| Crystal | Symmetry | System | Method | Remark | Result |
|---|---|---|---|---|---|
| alpha-quartz SiO2 | P3221 | B on Si's site next to P on Si's site, charge +1, spin 1/2, about C1 symmetry, nucleus: O with 1 B at 1.39 Å and 1 Si at 1.61 Å, 2.45 Å from the atom with the most spin | DD-PBE0 on HSE06 geometries | - | isotropic ¹⁷O HFCC 1.16 MHz; oxygen-17 anisotropic hyperfine constant b, defined by A∥ = a + 2b -3.17 MHz; ¹⁷O NQCC -6.63 MHz; spin density integrated over the atom's Voronoi cell 0.014 electrons |
| monoclinic HfO2 | P2_1/c, monoclinic | interstitial gold, charge 0, spin 1/2, about C1 symmetry, nucleus: O with 4 Hf at 2.06 to 2.46 Å and 1 Au at 2.35 Å, 2.35 Å from the atom with the most spin | PBEsol on HSE06 geometries | this charge is never the stable one | isotropic ¹⁷O HFCC -53.7 MHz; oxygen-17 anisotropic hyperfine constant b, defined by A∥ = a + 2b -11.9 MHz; ¹⁷O NQCC -1.43 MHz; spin density integrated over the atom's Voronoi cell 0.084 electrons |
| α-Al2O3 | R-3c, rhombohedral | complex formed by an aluminum-site vacancy and interstitial hydrogen, charge -1, spin 1/2, about C1 symmetry, nucleus: O with 3 Al at 1.87 to 1.94 Å, with the most spin | PBEsol on HSE06 geometries | - | isotropic ¹⁷O HFCC -24.1 MHz; oxygen-17 anisotropic hyperfine constant b, defined by A∥ = a + 2b -83.1 MHz; ¹⁷O NQCC -7.93 MHz; spin density integrated over the atom's Voronoi cell 0.537 electrons |
| m-ZrO2 | - | nitrogen substituting for oxygen, charge 0, spin 1/2, on the O site with 3 Zr at a mean 2.09 Å, about C1 symmetry, nucleus: O with 3 Zr at 2.04 to 2.17 Å, 2.79 Å from the atom with the most spin | DD-PBE0 on HSE06 geometries | this charge is never the stable one | isotropic ¹⁷O HFCC -11.1 MHz; oxygen-17 anisotropic hyperfine constant b, defined by A∥ = a + 2b -5.88 MHz; spin density integrated over the atom's Voronoi cell 0.035 electrons |